Calculated properties

- sodium ferrate (No. 63), ε_biax = -1.6% in the (001) plane: DFT (PBE) volume 13.9 Å³/atom